Σ21 (541)[-111] symmetric tilt grain boundary in bcc Ta by RPBE (remark: not checked against measurements; may depend on the cell's size) → work of separation 3.69 J/m²
clean Mo(110) surface, MoCl5 adsorbed on a full inhibitor layer of butylphosphonic acid (bound by BuPO3H2 → PC4H10O3* + ½ H2; 5.9 per nm²), A = 1.54 nm² per cell by transition-state theory on optB88-vdW//r²SCAN+rVV10 (remark: not checked against measurements; each molecule is taken to wait as the bound ion; the adsorbed precursor is ionized, so this holds only at about one per cell; with estimated vibrations) → Arrhenius activation energy of molecular desorption (400 °C) 1.38 eV, log10 of the rate constant of molecular desorption in s⁻¹ (250 °C) 3.5, log10 of the rate constant of molecular desorption in s⁻¹ (400 °C) 6.5, log10 of the rate constant of molecular desorption in s⁻¹ (550 °C) 8.4
gaseous WS3, name: tungsten trisulfide by ωB97M-V//ωB97X-D3(BJ) → change in the cation's energy on relaxing from the neutral's geometry -0.10 eV, change in the anion's energy on relaxing from the neutral's geometry -0.44 eV
Si(100) 2×1 with both atoms of every dimer bearing one H, etch step (*Si)2(*SiH)SiH + HCl(g) → (*Si)2SiHCl + *SiH2 (HCl breaking the Si-Si dimer bond), surface area of 1.18 nm² per cell by ωB97M-V//r²SCAN+rVV10 (remark: not checked against measurements) → adsorption energy before reaction (negative if bound) -0.14 eV, reaction energy (from the separated reactants to the product) -1.02 eV
amorphous In-Ga-Zn-O (In:Ga:Zn = 1:3:2), O atom (bonded to 1 In, 1 Ga and 1 Zn; 3.93 Å from the defect) at interstitial H (charge +1; as a hydroxyl; nearest metals Ga at 2.4 Å, Zn at 2.5 Å, Zn at 2.8 Å, Zn at 2.9 Å and Zn at 2.9 Å) by r²SCAN (remark: such values missed their lab check; a learned potential made the glass) → quadrupole coupling C_Q of ¹⁷O 4.95 MHz, field-gradient asymmetry η 0.42
amorphous In-Ga-Zn oxide (In:Ga:Zn = 5:1:6), O atom (bonded to 3 In and 1 Zn at 1.98 to 2.28 Å), defect-free, quenched sample 3 by LAK on r²SCAN geometries (remark: such values missed their lab check; a learned potential made the glass) → quadrupole coupling C_Q of ¹⁷O 2.80 MHz
interstitial Cl in amorphous In-Ga-Zn oxide (In:Ga:Zn = 4:1:1), at a site where it rests at charge -1 as a chloride ion, with Cl bonded to Zn at 2.43 Å, In at 2.49 Å, In at 2.70 Å, In at 2.97 Å, Fermi level at the conduction band minimum, against ½Cl2 by HSE (remark: a learned potential made the glass; not checked against measurements; one site in one model) → formation energy (charge -1) 0.04 eV
corundum (aluminium oxide), Ge<sub>Al</sub>-F<sub>O</sub> pair, charge 0, atom: Ge with 5 O at 1.97 to 2.34 Å and 1 F at 2.33 Å, part of the defect by HSE06 ΔSCF on r²SCAN geometries (remark: such values missed their lab check) → core-level Ge 2p binding-energy shift (relative to Ge on Al's site at charge +1) -2.49 eV
amorphous InGaZnO<sub>4</sub> with a low mass density of 4.75 g cm⁻³, O atom (neighbours Ga at 1.84 Å (which has 3 O), Zn at 1.87 Å (4 O), Zn at 1.92 Å (4 O); 2.97 Å from the defect) at an O vacancy holding one H (charge -1; as H on metal; the missing O was bonded to 1 Ga and 3 Zn; nearest metals Ga at 1.7 Å, Zn at 1.8 Å, Zn at 2.1 Å, Ga at 3.7 Å and In at 3.7 Å) by HSE06 ΔSCF on r²SCAN geometries (remark: not checked against measurements; a learned potential made the glass; it may ionize in a larger cell; metals trap two of the electrons, and in HSE06 such forms are almost never as stable as charge +1; without the cell's charged background, about 0.2 eV higher per unit of positive charge) → core-level O 1s binding-energy shift (relative to its element's mean in the defect-free film) -0.97 eV
4H-carborundum in P6<sub>3</sub>mc, V<sub>C</sub>-Si<sub>C</sub> pair, 4H polytype, charge +2, C1 symmetry, local vibrational mode: the highest of 2, in a phonon gap by HSE06 at r²SCAN's lattice (remark: its lab check passed, but had no case like this) → harmonic wavenumber 671 cm-1
gas-phase dissociative electron attachment e⁻ + GaMe3(NMe3) → GaMe2(NMe3)⁻ + CH3 by r²SCAN-D4//ωB97X-D3(BJ) (remark: not checked against measurements) → thermochemical threshold energy at 0 K 2.71 eV
N-doped amorphous In-Ga-O (one N_O, In:Ga = 1:2), Ga–O bond distances of 1.88, 1.91 and 1.95 Å at this oxygen site before the defect is introduced by DD-PBE0 (remark: a learned potential made the glass; not checked against measurements, and a related check on crystals missed; a single hole may be bound too weakly; one site in one model) → effective correlation energy U 0.09 eV
the reaction dmbd* → CH3C(CH)C(CH2)CH3* + H* on Ru(10-15), dmbd: 2,3-dimethylbutadiene by harmonic transition-state theory on r²SCAN+rVV10//rev-vdW-DF2 (remark: the same calculation in rev-vdW-DF2 missed its lab check on barriers) → log10 of the forward rate constant in s⁻¹ (200 °C) 4.9, log10 of the forward rate constant in s⁻¹ (300 °C) 6.4, log10 of the forward rate constant in s⁻¹ (400 °C) 7.4, log10 of the backward rate constant in s⁻¹ (300 °C, per site at unit coverages) 5.3, log10 of the reaction probability per collision from the gas (300 °C) 0.0
gas-phase dissociative electron attachment e⁻ + TaMeCl4 → TaCl4 + CH3⁻ by B2GP-PLYP-D3(BJ)//ωB97X-D3(BJ) (remark: not checked against measurements) → thermochemical threshold energy at 0 K 2.44 eV
the gas-phase dissociation HfCp2(NH2)⁺ → HfCp(NH2) + Cp⁺ by ωB97M-V//ωB97X-D3(BJ) (remark: not checked against measurements; spin-contaminated) → dissociation energy at 0 K 7.67 eV
elemental silver (Ag) in Fm-3m, freestanding 0.95-nm-thick (111)-oriented thin film, number of atomic layers: 4, T: 300 K, transport axis: [1-21] by PBEsol + non-self-consistent spin-orbit coupling on rescaled r²SCAN geometries (remark: not checked against measurements) → ballistic conductance per width 10.8 G₀/nm, ballistic conductance per cross-sectional area 0.894 ×10¹⁵ S/m², ratio to the bulk's ballistic conductance per area 1.01, ratio to the bulk's conductivity (at the same constant relaxation time) 0.983
alpha-germanium, O<sub>i</sub>-V<sub>Ge</sub> pair, at the measured lattice, charge -1, spin 1/2, about Cs symmetry, nucleus: Ge with 4 Ge at 2.47 to 2.55 Å, 2.55 Å from the atom with the most spin by r²SCAN on HSE06 geometries (remark: probably depends on the cell's size; sensitive to the k-mesh; the isotropic part lacks core polarization) → isotropic ⁷³Ge hyperfine coupling a -33.4 MHz, axial ⁷³Ge hyperfine coupling b (A∥ = a + 2b) -1.91 MHz
electron-induced loss of a singly charged fluorine cation from gas-phase InFCl2 leaving neutral InCl2 and 2 free electrons by ωB97M-V//ωB97X-D3(BJ) (remark: not checked against measurements) → thermochemical threshold energy at 0 K 21.92 eV
amorphous In-Ga-Zn-O (In:Ga:Zn = 2:2:1), In atom (bonded to 5 O; 3.98 Å from the defect) at interstitial H (charge -1; as H on metal; nearest metals Ga at 1.6 Å, In at 2.7 Å, Zn at 2.8 Å, In at 3.1 Å and Ga at 3.5 Å) by LAK on r²SCAN geometries (remark: such values missed their lab check, which had only other elements; a learned potential made the glass; usually not the lowest form at this charge; includes a lasting rearrangement of the glass; the sign means little, as η is near 1) → quadrupole coupling C_Q of ¹¹⁵In -151 MHz
gaseous AsEt3, name: triethylarsine by binary-encounter-Bethe (BEB) theory on Hartree-Fock orbitals with an ωB97M-V threshold (remark: not checked against measurements) → electron-impact ionization rate coefficient (Maxwellian electrons, kT = 2 eV) 7.1e-16 m³/s, electron-impact ionization rate coefficient (Maxwellian electrons, kT = 3 eV) 4.8e-15 m³/s, electron-impact ionization rate coefficient (Maxwellian electrons, kT = 5 eV) 2.9e-14 m³/s, electron-impact ionization rate coefficient (Maxwellian electrons, kT = 10 eV) 1.5e-13 m³/s
tetragonal barium titanium oxide, point defect Cr<sub>i</sub> by r²SCAN (remark: the perfect host is probably unstable at 0 K) → Bader charge of the Cr atom (defect charge +6) 2.09 e, Bader charge of the Cr atom (defect charge +5) 2.00 e, Bader charge of the Cr atom (defect charge +4) 1.86 e, Bader charge of the Cr atom (defect charge +3) 1.66 e, Bader charge of the Cr atom (defect charge +2) 1.37 e
W(110) clean surface, reaction MoO2Cl2 → MoO2Cl* + Cl* (dissociative adsorption), A = 1.13 nm² per surface cell by r²SCAN+rVV10 → zero-point correction to the reaction energy (from the separated reactants to the product) 0.02 eV
hydroxylated anatase TiO2(001), with 4.7 terminal OH per nm², after adsorbing 1.6 HCl per nm², 1.28 nm² cell by r²SCAN+rVV10 → mean Bader charge before the modification (surface O bonded to 1 H of the added atoms) -1.13 e, mean Bader charge after the modification (surface O bonded to 1 H of the added atoms) -1.24 e, mean length of the intact back bonds to Ti before the modification (surface O bonded to 1 H of the added atoms) 1.808 Å, mean length of the intact back bonds to Ti after the modification (surface O bonded to 1 H of the added atoms) 2.079 Å
dried amorphous SiO<sub>2</sub> substrate with exposed, strained silicon sites and 1.4 × 10¹⁴ free OH groups per cm², surface Si atom (bonded to 4 O, and to N of the adsorbate; 1.4 Å below the adsorbate-free surface's top heavy atom) beside intact adsorbed SiH3(NiPr2), surface coverage 0.69 nm⁻² by r²SCAN+rVV10 (remark: one small patch, and a learned potential made the glass; the surface is metastable, as it has a lower form; at best metastable, as a reacted form is lower) → shortest bond length Si-O 1.70 Å, longest bond length Si-O 1.75 Å, bond length Si-N (to the adsorbate) 1.98 Å
polar orthorhombic (Pca21) ZrO2 with Ba on 3.12% of the cation sites and compensating vacancies on 1.56% of the O sites, (001) film at -2% biaxial strain, one quasi-random Zr31BaO63 cell, single domain, axis 1 the long one and 3 along the polarization as counted from fluorite by LDA (remark: not checked against measurements) → elastic constant C11 429 GPa, elastic constant C22 354 GPa, elastic constant C33 376 GPa, elastic constant C23 134 GPa, elastic constant C13 141 GPa, elastic constant C12 193 GPa
a-InZnO (In:Zn = 1:3), O atom (bonded to 1 In and 3 Zn; 2.86 Å from the defect) at interstitial H (charge -1; as H on metal; nearest metals Zn at 1.6 Å, Zn at 1.7 Å, In at 2.7 Å, Zn at 2.7 Å and In at 2.8 Å) by HSE06 on r²SCAN geometries (remark: such values missed their lab check; a learned potential made the glass; usually not the lowest form at this charge) → quadrupole coupling C_Q of ¹⁷O 1.56 MHz
the gas-phase ion-pair formation e⁻ + InMe2(NCO) → InMe2⁺ + NCO⁻ + e⁻ by r²SCAN-D4//ωB97X-D3(BJ) (remark: not checked against measurements) → thermochemical threshold energy at 0 K 6.57 eV
the reaction Ru(CH3)Cl3* → RuCl3* + CH3* on Al-terminated RuAl(100) by r²SCAN+rVV10//rev-vdW-DF2 (remark: the same calculation in rev-vdW-DF2 missed its lab check; further bonds break past the saddle) → activation barrier from the adsorbed reactant 1.34 eV
gaseous nitrosyl fluoride (FNO), O atom (bonded to N), isolated-molecule calculation by r²SCAN ΔSCF on r²SCAN+rVV10 geometries → core-level O 1s binding energy (from the vacuum level, calibrated to one measured line) 543.78 eV, core-level O 1s binding-energy shift (relative to O bonded to 2 H in gaseous H2O) 3.88 eV, initial-state part of the O 1s shift (relative to O bonded to 2 H in gaseous H2O) 4.48 eV, final-state (screening) part of the O 1s shift (relative to O bonded to 2 H in gaseous H2O) -0.60 eV
5-layer stack of MoS2 in AbA BcB CbC BcB CbC stacking, site letters run upward through the stack, cations lowercase and anions uppercase by LDA (remark: not checked against measurements; the LDA lacks long-range dispersion) → interlayer binding energy (per interface) 12.80 meV/Å²
nickel monoaluminide (NiAl) in Pm-3m, freestanding 0.72-nm-thick (100)-oriented thin film, thickness 5 atomic layers, two Al-terminated surfaces, plus an ordered top-side O adlayer, areal density 6.1 at./nm², T = 300 K, I ∥ [010] by r²SCAN (remark: not checked against measurements) → ballistic conductance per width 7.66 G₀/nm, ballistic conductance per cross-sectional area 0.830 ×10¹⁵ S/m², ratio to the bulk's ballistic conductance per area 0.840, ratio to the bulk's conductivity (at the same constant relaxation time) 0.590
amorphous In-Ga-Zn-O (In:Ga:Zn = 2:1:2), O atom (bonded to 3 Zn; 3.16 Å from the defect) at an O vacancy (charge +2; the missing O was bonded to 2 In and 2 Zn; nearest metals In at 2.4 Å, Zn at 2.7 Å, In at 2.8 Å, Zn at 3.2 Å and In at 3.6 Å) by LAK on r²SCAN geometries (remark: such values missed their lab check; a learned potential made the glass; includes a lasting rearrangement of the glass) → quadrupole coupling C_Q of ¹⁷O 4.69 MHz